Relaxed structures from a DFT study of SiH2I adsorbed on Si-terminated IrSi(011) (axes b < a < c) precovered with 4.4 PF3 per nm²

They can include metastable forms and reference structures, such as a clean host or a free molecule. Learned potentials proposed many of the starting structures, and made any amorphous part.

A slab (F21H2IIr48P7Si49), relaxed in rev-vdW-DF2 with the first 48 atoms held:
128
Lattice="13.176 0 0 -5.5698 11.9409 0 0 0 25" pbc="T T F"
Si 6.923 2.416 6
Si -0.296 2.818 6
Si 2.237 5.401 6
Si 8.194 5.803 6
Si -2.449 8.386 6
Si 3.507 8.788 6
Si 6.04 11.371 6
Si -1.179 11.774 6
Ir 0.398 0.6 6.788
Ir 4.62 2.107 6.788
Ir 8.888 3.585 6.788
Ir -0.066 5.092 6.788
Ir 4.201 6.571 6.788
Ir 8.423 8.078 6.788
Ir -0.485 9.556 6.788
Ir 3.737 11.063 6.788
Ir 6.696 0.194 7.05
Ir 10.963 1.672 7.05
Ir 2.009 3.179 7.05
Ir 6.277 4.657 7.05
Ir -2.677 6.164 7.05
Ir 1.59 7.643 7.05
Ir 5.812 9.15 7.05
Ir -3.096 10.628 7.05
Si 2.703 0.961 7.837
Si 8.66 1.364 7.837
Si 11.193 3.947 7.837
Si 3.973 4.349 7.837
Si 6.506 6.932 7.837
Si -0.713 7.334 7.837
Si 1.82 9.917 7.837
Si 7.777 10.319 7.837
Si 12.434 0.724 8.916
Si 5.215 1.126 8.916
Si 7.747 3.709 8.916
Si 0.528 4.111 8.916
Si 3.061 6.694 8.916
Si 9.018 7.096 8.916
Si -1.625 9.68 8.916
Si 4.331 10.082 8.916
Ir 10.131 0.415 9.704
Ir 1.222 1.894 9.704
Ir 5.444 3.401 9.704
Ir 9.712 4.879 9.704
Ir 0.758 6.386 9.704
Ir 5.025 7.864 9.704
Ir -3.929 9.371 9.704
Ir 0.339 10.849 9.704
Ir 7.538 1.502 9.9
Ir -1.382 2.986 9.9
Ir 2.852 4.482 9.901
Ir 7.102 5.965 9.893
Ir -1.84 7.468 9.899
Ir 2.418 8.952 9.894
Ir 6.652 10.454 9.897
Ir -2.279 11.922 9.88
Si 3.55 2.229 10.748
Si 9.465 2.679 10.753
Si -1.133 5.226 10.767
Si 4.772 5.665 10.753
Si 7.363 8.21 10.762
Si 0.086 8.644 10.755
Si 2.683 11.189 10.75
Si -4.609 11.647 10.779
Si 6.144 2.436 11.835
Si 8.53 5.138 11.84
Si 1.464 5.41 11.844
Si 3.862 8.099 11.846
Si -0.834 11.07 11.829
Si 5.273 11.393 11.842
Si 0.078 2.084 11.877
Si -3.21 8.433 11.854
Ir 6.889 0.232 12.464
Ir 10.934 1.859 12.488
Ir 2.147 3.22 12.483
Ir 6.25 4.836 12.471
Ir -2.519 6.229 12.497
Ir 1.574 7.807 12.475
Ir 5.989 9.197 12.486
Ir -3.133 10.818 12.486
Ir 4.2 1.288 12.943
Ir 7.425 11.812 13.145
Ir 8.285 2.815 13.188
Ir -0.522 4.26 13.187
Ir 3.635 5.82 13.177
Ir 7.994 7.255 13.207
Ir -1.042 8.819 13.181
Ir 3.314 10.226 13.197
Si 9.117 0.612 13.332
Si 4.4 3.587 13.333
Si 10.292 4.038 13.326
Si -0.271 6.586 13.324
Si 5.649 7.016 13.348
Si 8.233 9.591 13.35
Si 0.966 10.005 13.309
Si 1.823 1.127 13.635
H 4.642 0.574 14.56
P 7.535 2.62 15.257
P -0.52 3.773 15.348
P 3.057 5.702 15.298
P 8.165 6.703 15.336
P -1.482 8.752 15.344
P 3.367 9.72 15.347
P 6.853 11.668 15.281
Si 3.198 0.631 15.387
F 6.145 3.215 15.719
H -2.539 11.161 15.766
F 11.344 0.676 15.931
F 7.322 1.179 15.88
F 2.449 4.363 15.867
F 6.31 10.297 15.856
F 0.308 2.601 16.006
F 11.264 3.439 16.035
F 7.183 5.636 15.959
F 9.497 6.144 15.974
F 2.028 6.688 15.966
F 4.247 8.565 15.971
F -2.921 8.914 15.981
F -1.079 7.445 16.141
F 2.004 9.339 16.06
F -0.711 9.764 16.278
F 8.424 3.201 16.417
F -0.114 4.911 16.354
F 4.218 5.846 16.354
F 7.87 7.841 16.386
F 3.747 10.867 16.355
F -5.204 11.855 16.381
I 3.706 1.762 17.518

A slab (F21H2IIr48P7Si49), relaxed in rev-vdW-DF2 with the first 48 atoms held:
128
Lattice="13.176 0 0 -5.5698 11.9409 0 0 0 25" pbc="T T F"
Si 6.923 2.416 6
Si -0.296 2.818 6
Si 2.237 5.401 6
Si 8.194 5.803 6
Si -2.449 8.386 6
Si 3.507 8.788 6
Si 6.04 11.371 6
Si -1.179 11.774 6
Ir 0.398 0.6 6.788
Ir 4.62 2.107 6.788
Ir 8.888 3.585 6.788
Ir -0.066 5.092 6.788
Ir 4.201 6.571 6.788
Ir 8.423 8.078 6.788
Ir -0.485 9.556 6.788
Ir 3.737 11.063 6.788
Ir 6.696 0.194 7.05
Ir 10.963 1.672 7.05
Ir 2.009 3.179 7.05
Ir 6.277 4.657 7.05
Ir -2.677 6.164 7.05
Ir 1.59 7.643 7.05
Ir 5.812 9.15 7.05
Ir -3.096 10.628 7.05
Si 2.703 0.961 7.837
Si 8.66 1.364 7.837
Si 11.193 3.947 7.837
Si 3.973 4.349 7.837
Si 6.506 6.932 7.837
Si -0.713 7.334 7.837
Si 1.82 9.917 7.837
Si 7.777 10.319 7.837
Si 12.434 0.724 8.916
Si 5.215 1.126 8.916
Si 7.747 3.709 8.916
Si 0.528 4.111 8.916
Si 3.061 6.694 8.916
Si 9.018 7.096 8.916
Si -1.625 9.68 8.916
Si 4.331 10.082 8.916
Ir 10.131 0.415 9.704
Ir 1.222 1.894 9.704
Ir 5.444 3.401 9.704
Ir 9.712 4.879 9.704
Ir 0.758 6.386 9.704
Ir 5.025 7.864 9.704
Ir -3.929 9.371 9.704
Ir 0.339 10.849 9.704
Ir 3.301 0.006 9.91
Ir 7.534 1.494 9.896
Ir -1.389 2.98 9.891
Ir 2.85 4.493 9.904
Ir 7.099 5.971 9.897
Ir -1.835 7.462 9.949
Ir 2.424 8.952 9.911
Ir 6.657 10.456 9.911
Si 0.142 8.632 10.72
Si 3.551 2.256 10.774
Si 9.456 2.67 10.762
Si -1.097 5.211 10.776
Si 4.773 5.673 10.782
Si 7.346 8.217 10.786
Si 2.673 11.203 10.793
Si -4.603 11.639 10.777
Si 0.074 2.175 11.843
Si 6.181 2.477 11.845
Si 8.534 5.126 11.816
Si -3.256 8.477 11.814
Si -0.811 11.173 11.833
Si 1.502 5.489 11.86
Si 3.897 8.15 11.871
Si 5.278 11.403 11.863
Ir 6.877 0.302 12.528
Ir 10.962 1.866 12.475
Ir 2.196 3.281 12.512
Ir 6.277 4.873 12.506
Ir 6.005 9.226 12.55
Ir -3.109 10.847 12.52
Ir -2.567 6.247 12.589
Ir 1.636 7.839 12.587
Ir -1.026 8.852 12.767
Ir 4.192 1.292 13.229
Ir 8.326 2.875 13.233
Ir -0.488 4.337 13.158
Ir 3.671 5.853 13.237
Ir 8.039 7.314 13.223
Ir 3.314 10.277 13.219
Ir 7.451 11.826 13.221
Si 10.356 4.002 13.312
Si 0.929 10.041 13.316
Si 9.116 0.658 13.374
Si 1.844 1.099 13.351
Si 4.443 3.62 13.355
Si -0.23 6.674 13.379
Si 5.68 7.047 13.39
Si 8.258 9.622 13.427
Si 9.729 6.635 14.744
H 7.729 6.842 14.795
P 4.339 0.597 15.322
P -0.303 3.853 15.32
P 6.857 11.766 15.342
P 7.735 2.91 15.356
P 3.282 5.726 15.406
P 3.328 9.796 15.379
H 9.563 5.521 15.723
F -0.168 11.478 15.825
F 0.623 2.713 15.902
F 6.582 3.845 15.905
F 11.328 0.777 15.952
F 4.242 8.686 16.037
F 6.333 10.408 15.972
F -2.485 11.857 16.004
F 7.278 1.569 16.058
F -1.605 3.482 16.14
F 2.841 4.357 16.067
I -2.272 8.349 16.128
F 1.966 9.371 16.072
F 2.29 6.669 16.179
F 0.16 5.023 16.273
F 4.55 5.956 16.325
F 0.371 0.082 16.416
F 4.574 1.696 16.426
F 8.825 3.304 16.424
F 3.659 10.969 16.381
P 7.098 7.64 17.774
F 7.877 6.382 18.368
F 7.84 8.772 18.611
F 5.794 7.532 18.678

A slab (F21H2IIr48P7Si49), relaxed in rev-vdW-DF2 with the first 48 atoms held:
128
Lattice="13.176 0 0 -5.5698 11.9409 0 0 0 25" pbc="T T F"
Si 6.923 2.416 6
Si -0.296 2.818 6
Si 2.237 5.401 6
Si 8.194 5.803 6
Si -2.449 8.386 6
Si 3.507 8.788 6
Si 6.04 11.371 6
Si -1.179 11.774 6
Ir 0.398 0.6 6.788
Ir 4.62 2.107 6.788
Ir 8.888 3.585 6.788
Ir -0.066 5.092 6.788
Ir 4.201 6.571 6.788
Ir 8.423 8.078 6.788
Ir -0.485 9.556 6.788
Ir 3.737 11.063 6.788
Ir 6.696 0.194 7.05
Ir 10.963 1.672 7.05
Ir 2.009 3.179 7.05
Ir 6.277 4.657 7.05
Ir -2.677 6.164 7.05
Ir 1.59 7.643 7.05
Ir 5.812 9.15 7.05
Ir -3.096 10.628 7.05
Si 2.703 0.961 7.837
Si 8.66 1.364 7.837
Si 11.193 3.947 7.837
Si 3.973 4.349 7.837
Si 6.506 6.932 7.837
Si -0.713 7.334 7.837
Si 1.82 9.917 7.837
Si 7.777 10.319 7.837
Si 12.434 0.724 8.916
Si 5.215 1.126 8.916
Si 7.747 3.709 8.916
Si 0.528 4.111 8.916
Si 3.061 6.694 8.916
Si 9.018 7.096 8.916
Si -1.625 9.68 8.916
Si 4.331 10.082 8.916
Ir 10.131 0.415 9.704
Ir 1.222 1.894 9.704
Ir 5.444 3.401 9.704
Ir 9.712 4.879 9.704
Ir 0.758 6.386 9.704
Ir 5.025 7.864 9.704
Ir -3.929 9.371 9.704
Ir 0.339 10.849 9.704
Ir 7.535 1.524 9.885
Ir 11.776 2.971 9.916
Ir 2.846 4.481 9.895
Ir 7.107 5.962 9.896
Ir -1.843 7.462 9.9
Ir 2.412 8.935 9.887
Ir 6.653 10.47 9.901
Ir -2.267 11.936 9.9
Si 2.634 11.248 10.619
Si 4.788 5.632 10.749
Si 7.378 8.202 10.737
Si 3.557 2.237 10.758
Si 9.483 2.645 10.804
Si -1.153 5.225 10.771
Si 0.054 8.665 10.787
Si -4.598 11.636 10.762
Si 8.555 5.096 11.848
Si 1.458 5.414 11.848
Si 3.859 7.963 11.815
Si -0.004 2.135 11.861
Si 6.131 2.432 11.86
Si -3.169 8.422 11.854
Si -0.819 11.04 11.899
Si 5.227 11.457 11.878
Ir 6.824 0.216 12.386
Ir 5.975 9.177 12.425
Ir 2.15 3.224 12.465
Ir 6.255 4.822 12.495
Ir -2.513 6.217 12.533
Ir 1.539 7.783 12.453
Ir -3.126 10.817 12.502
Ir 10.924 1.817 12.633
Ir 3.307 10.156 12.551
Ir 8.31 2.799 13.132
Ir 4.16 1.286 13.178
Ir -0.5 4.27 13.202
Ir 3.64 5.831 13.197
Ir 8 7.251 13.172
Ir -1.014 8.86 13.214
Ir 7.397 11.775 13.214
Si 1.802 1.049 13.327
Si -0.277 6.606 13.34
Si 5.665 7.011 13.325
Si 8.211 9.568 13.275
Si 4.387 3.611 13.362
Si 10.321 4.021 13.383
Si 1.099 10.016 13.476
Si 8.992 0.475 13.59
P 7.717 2.848 15.247
H 1.599 10.417 15.169
P -0.189 3.753 15.318
P 3.056 6.176 15.29
P 8.128 6.854 15.34
P 6.829 11.495 15.334
P 4.176 0.874 15.35
P -1.439 8.745 15.385
H 3.936 9.8 15.399
Si 3.059 11 15.509
F 1.567 6.306 15.822
F 6.988 1.62 15.921
F 1.249 3.462 15.908
F 6.782 3.96 15.86
F 6.571 10.032 15.892
F 11.111 0.208 15.984
F 2.814 0.464 16.045
F -0.921 2.522 15.976
F 8.982 5.699 15.996
F -1.937 7.391 16.032
F 3.599 7.501 15.952
F 6.78 6.613 16.141
F -2.445 9.715 16.11
F -0.481 11.752 16.076
F 8.637 8.037 16.247
F 4.455 2.113 16.289
F 8.898 2.957 16.288
F 0.247 0 16.438
F -0.646 4.822 16.38
F 3.577 5.176 16.393
F -0.209 8.956 16.355
I 2.826 11.324 17.969

A slab (F21H2IIr48P7Si49), relaxed in rev-vdW-DF2 with the first 48 atoms held:
128
Lattice="13.176 0 0 -5.5698 11.9409 0 0 0 25" pbc="T T F"
Si 6.923 2.416 6
Si -0.296 2.818 6
Si 2.237 5.401 6
Si 8.194 5.803 6
Si -2.449 8.386 6
Si 3.507 8.788 6
Si 6.04 11.371 6
Si -1.179 11.774 6
Ir 0.398 0.6 6.788
Ir 4.62 2.107 6.788
Ir 8.888 3.585 6.788
Ir -0.066 5.092 6.788
Ir 4.201 6.571 6.788
Ir 8.423 8.078 6.788
Ir -0.485 9.556 6.788
Ir 3.737 11.063 6.788
Ir 6.696 0.194 7.05
Ir 10.963 1.672 7.05
Ir 2.009 3.179 7.05
Ir 6.277 4.657 7.05
Ir -2.677 6.164 7.05
Ir 1.59 7.643 7.05
Ir 5.812 9.15 7.05
Ir -3.096 10.628 7.05
Si 2.703 0.961 7.837
Si 8.66 1.364 7.837
Si 11.193 3.947 7.837
Si 3.973 4.349 7.837
Si 6.506 6.932 7.837
Si -0.713 7.334 7.837
Si 1.82 9.917 7.837
Si 7.777 10.319 7.837
Si 12.434 0.724 8.916
Si 5.215 1.126 8.916
Si 7.747 3.709 8.916
Si 0.528 4.111 8.916
Si 3.061 6.694 8.916
Si 9.018 7.096 8.916
Si -1.625 9.68 8.916
Si 4.331 10.082 8.916
Ir 10.131 0.415 9.704
Ir 1.222 1.894 9.704
Ir 5.444 3.401 9.704
Ir 9.712 4.879 9.704
Ir 0.758 6.386 9.704
Ir 5.025 7.864 9.704
Ir -3.929 9.371 9.704
Ir 0.339 10.849 9.704
Ir 7.537 1.501 9.898
Ir -1.376 2.986 9.895
Ir 2.85 4.484 9.915
Ir 7.099 5.963 9.899
Ir -1.841 7.469 9.892
Ir 2.419 8.954 9.893
Ir 6.654 10.456 9.899
Ir -2.274 11.931 9.893
Si 3.518 2.257 10.734
Si 0.086 8.64 10.746
Si 2.679 11.19 10.743
Si 9.466 2.68 10.753
Si -1.124 5.223 10.758
Si 4.781 5.657 10.776
Si 7.358 8.21 10.763
Si -4.611 11.653 10.774
Si 6.179 2.46 11.829
Si 8.533 5.146 11.84
Si 3.86 8.086 11.844
Si -0.838 11.027 11.823
Si 5.26 11.392 11.832
Si 0.12 2.074 11.914
Si 1.472 5.4 11.861
Si -3.225 8.427 11.855
Ir 6.889 0.236 12.46
Ir 10.946 1.861 12.476
Ir 6.269 4.833 12.525
Ir -2.507 6.232 12.471
Ir 1.571 7.805 12.459
Ir 5.976 9.198 12.488
Ir -3.156 10.806 12.481
Ir 2.155 3.225 12.569
Ir 4.197 1.26 12.795
Ir 7.41 11.813 13.119
Ir 8.313 2.835 13.213
Ir -0.51 4.264 13.191
Ir 3.645 5.821 13.178
Ir 7.996 7.262 13.199
Ir -1.05 8.809 13.176
Ir 3.301 10.227 13.183
Si 9.109 0.62 13.319
Si 4.42 3.557 13.305
Si 10.315 4.039 13.292
Si -0.267 6.59 13.327
Si 5.648 7.022 13.348
Si 0.965 9.995 13.311
Si 8.218 9.595 13.351
Si 1.914 1.036 13.708
P 6.737 11.773 15.216
P 3.16 5.627 15.325
P 8.181 6.726 15.326
P -1.561 8.809 15.318
P 3.395 9.627 15.306
P 7.787 2.739 15.355
P -0.571 3.908 15.367
I 4.855 0.456 15.524
F 10.813 0.066 15.699
F 9.326 5.797 15.87
F 2.405 8.521 15.851
F -2.724 9.685 15.926
Si 2.42 0.897 16.029
F 11.484 2.985 16.001
F 6.438 3.307 15.951
F 3.374 4.216 16.026
F 1.747 5.942 15.957
F 4.711 9.087 15.985
F 7.777 1.327 16.077
F 6.978 6.01 16.068
F -1.952 7.478 16.058
F 7.026 10.489 16.099
F 0.652 3.388 16.212
F -0.239 0.864 16.255
F -0.876 5.168 16.261
F 4.045 6.437 16.348
F -0.414 9.22 16.327
F 8.757 3.411 16.393
F 8.35 7.905 16.357
F 3.027 10.712 16.387
H -3.599 11.656 16.81
H 2.472 2.071 16.932

A slab (F21Ir48P7Si48), relaxed in rev-vdW-DF2 with the first 48 atoms held:
124
Lattice="13.176 0 0 -5.5698 11.9409 0 0 0 25" pbc="T T F"
Si 6.923 2.416 6
Si -0.296 2.818 6
Si 2.237 5.401 6
Si 8.194 5.803 6
Si -2.449 8.386 6
Si 3.507 8.788 6
Si 6.04 11.371 6
Si -1.179 11.774 6
Ir 0.398 0.6 6.788
Ir 4.62 2.107 6.788
Ir 8.888 3.585 6.788
Ir -0.066 5.092 6.788
Ir 4.201 6.571 6.788
Ir 8.423 8.078 6.788
Ir -0.485 9.556 6.788
Ir 3.737 11.063 6.788
Ir 6.696 0.194 7.05
Ir 10.963 1.672 7.05
Ir 2.009 3.179 7.05
Ir 6.277 4.657 7.05
Ir -2.677 6.164 7.05
Ir 1.59 7.643 7.05
Ir 5.812 9.15 7.05
Ir -3.096 10.628 7.05
Si 2.703 0.961 7.837
Si 8.66 1.364 7.837
Si 11.193 3.947 7.837
Si 3.973 4.349 7.837
Si 6.506 6.932 7.837
Si -0.713 7.334 7.837
Si 1.82 9.917 7.837
Si 7.777 10.319 7.837
Si 12.434 0.724 8.916
Si 5.215 1.126 8.916
Si 7.747 3.709 8.916
Si 0.528 4.111 8.916
Si 3.061 6.694 8.916
Si 9.018 7.096 8.916
Si -1.625 9.68 8.916
Si 4.331 10.082 8.916
Ir 10.131 0.415 9.704
Ir 1.222 1.894 9.704
Ir 5.444 3.401 9.704
Ir 9.712 4.879 9.704
Ir 0.758 6.386 9.704
Ir 5.025 7.864 9.704
Ir -3.929 9.371 9.704
Ir 0.339 10.849 9.704
Ir 3.306 0.001 9.903
Ir 7.532 1.508 9.909
Ir -1.389 2.981 9.899
Ir 2.85 4.48 9.904
Ir 7.106 5.964 9.904
Ir -1.84 7.467 9.897
Ir 2.417 8.958 9.895
Ir 6.658 10.461 9.908
Si 2.63 11.234 10.706
Si 3.558 2.244 10.783
Si 9.467 2.678 10.783
Si -1.139 5.225 10.763
Si 4.792 5.639 10.762
Si 7.374 8.204 10.757
Si 0.072 8.665 10.765
Si -4.587 11.635 10.771
Si 0.06 2.158 11.845
Si 1.487 5.428 11.843
Si 3.885 8.065 11.827
Si -3.191 8.437 11.849
Si 5.32 11.44 11.829
Si 6.146 2.475 11.881
Si 8.554 5.113 11.862
Si -0.804 11.099 11.871
Ir 10.97 1.874 12.526
Ir 2.179 3.247 12.522
Ir 6.263 4.849 12.543
Ir -2.498 6.231 12.502
Ir 1.572 7.825 12.467
Ir 5.997 9.204 12.477
Ir -3.11 10.837 12.516
Ir 6.842 0.281 12.564
Ir 3.327 10.258 12.746
Ir 4.186 1.312 13.196
Ir 8.339 2.851 13.19
Ir -0.473 4.289 13.205
Ir 3.646 5.874 13.191
Ir 8.015 7.267 13.185
Ir -1.035 8.845 13.168
Ir 7.411 11.781 13.235
Si 9.131 0.587 13.319
Si -0.263 6.615 13.317
Si 5.67 7.045 13.343
Si 8.242 9.588 13.328
Si 1.816 1.063 13.37
Si 4.403 3.647 13.414
Si 10.358 4.048 13.378
Si 1.034 10.006 13.373
P 3.022 6.4 15.236
P -0.148 3.785 15.324
P 8.127 6.806 15.342
P -1.468 8.749 15.337
P 6.64 11.514 15.297
P 4.29 0.866 15.356
P 7.925 2.734 15.358
F 3.419 7.842 15.739
F 10.879 0.249 15.824
F 1.536 6.406 15.794
F 6.302 10.057 15.819
F 1.299 3.566 15.923
F 7.431 1.384 16.019
F -0.826 2.52 15.976
F 9.029 5.676 15.975
F -1.973 7.405 15.999
F -0.382 11.681 15.999
F 2.949 0.532 16.134
F 6.932 3.708 16.094
F 6.783 6.451 16.108
F -2.474 9.728 16.053
F 4.731 2.057 16.294
F 9.175 2.943 16.302
F 8.551 7.986 16.297
F -0.232 8.963 16.299
F -0.658 4.833 16.384
F 3.667 5.584 16.422
F 7.591 11.924 16.48
